Calculated properties

a shorted capacitor of wurtzite Ga0.67Sc0.33N (0001) between N-ended TaN(111) electrodes, 8 cation planes thick, ordered alloy with zigzag chains of the rarer cation, rock-salt TaN strained to fit the film, abrupt single-domain model, at the interface that the polarization points toward
functional: r2SCAN+rVV10
remark: not checked against measurements; the electrode is strained by up to 6.5%; an electrode reconstructed
areal density of contacts from the film's Ga to the electrode's Ta: 3.5 per nm²
shortest length of contacts from the film's Ga to the electrode's Ta: 3.40 Å
mean length of contacts from the film's Ga to the electrode's Ta: 3.40 Å
areal density of contacts from the film's Sc to the electrode's Ta: 10.6 per nm²
shortest length of contacts from the film's Sc to the electrode's Ta: 3.47 Å
mean length of contacts from the film's Sc to the electrode's Ta: 3.64 Å